When Fr₃Al₂H₉ [P6₃/mmc, hexagonal] is calculated with r²SCAN, the minimum aluminum–hydrogen bond distance d_min is 1.69 Å and the minimum francium–hydrogen bond distance d_min is 3.08 Å.